Computed values

## Bi$_2$Ge$_2$TeSe$_4$ [P$\bar{3}$m1, no. 164]
r2SCAN+rVV10 results
ΔE$_f$: -0.3 eV per atom

## V$_5$Mo$_7$P$_4$ [C2, no. 5]
r2SCAN meta-GGA results
cell volume per atom: 14 Å³/atom

## K$_2$Au$_3$In [Pmma, no. 51]
r2SCAN, from the Fermi surface results
average plasma frequency: 2.27 eV

## RbLiIBr [Cmcm]
r2SCAN meta-GGA results
ΔE$_f$: -1.7 eV per atom

## LiLaOI2 [P4/nmm]
r2SCAN+D4 results
ΔE$_f$: -2.4 eV per atom

## Ca(OCN)2 [C2/m]
r2SCAN meta-GGA results
high-frequency dielectric constant: 2.63

## antifluorite K$_2$Se
HSE06 hybrid DFT results
computed band gap: 3.1 eV

## Li$_2$CdGeO$_4$ [I$\bar{4}$, no. 82]
r2SCAN meta-GGA results
electron effective mass m*: 0.41 m₀

## LuAlF$_6$ [R$\bar{3}$, no. 148]
r2SCAN, of the electrons alone, at long wavelengths results
optical refractive index: 1.408
birefringence Δn: 0.003

## LaBeON [I2$_1$2$_1$2$_1$, no. 24]
r2SCAN meta-GGA results
ΔE$_f$: -1.9 eV per atom

## Zr$_3$Ti$_2$Sb$_3$Se [P6$_3$/mcm, no. 193]
r2SCAN meta-GGA results
ΔE$_f$: -0.8 eV per atom

## BiRhSe [P2$_1$3, no. 198]
r2SCAN+rVV10 results
lowest zone-centre optical mode frequency: 80 cm^-1
highest phonon frequency: 233 cm^-1

## ThTeSeI2 [C2/m]
vdW-DF3-opt2 results
total magnetic moment per atom: 0.0 μB/atom

## Cs$_2$SbF$_7$ [Fm$\bar{3}$m, no. 225], gap: own, wavelength: 589, thickness: 500
r2SCAN meta-GGA results
computed absorption onset relative to the band gap: 0.06 eV
computed Kane energy parameter of the lowest vertical band-to-band transition: 0.66 eV
spread of the absorption onset energy E$_{onset}$ between polarisations: 0.00 eV
α(589 nm): 13.64 per μm
photovoltaic efficiency limit for an absorber thickness of 500 nm: 18.3 %
n(589 nm): 0.10

## Li2Si [R-3m]
r2SCAN+rVV10 results
spin polarization of the current (negative for minority spin): 0.0 %
RMS Fermi velocity v$_F$,rms: 8.11 10⁵ m/s
lowest plasma frequency ω$_p$ along any direction: 2.46 eV
ρ × λ: 23.0 10⁻¹⁶ Ω m²
best-axis resistivity scaling figure of merit ρ$_0$ × λ: 17.4 10⁻¹⁶ Ω m²
ρ$_{0λ}$ along the worst transport axis: 64.6 10⁻¹⁶ Ω m²

## CaPbF4 [Fd-3m]
HSE06 hybrid DFT results
cell volume per atom: 16 Å³/atom